Within RPBE, interstitial F solute at the symmetric tilt grain boundary of θ-CuAl<sub>2</sub> with boundary plane (112) and tilt axis [1-10] (solute coverage of one atom per 0.83 nm²) (remark: not checked against measurements) is found to have a segregation energy from an interstitial site in bulk CuAl2 (negative if bound) (most stable site) of -0.28 eV.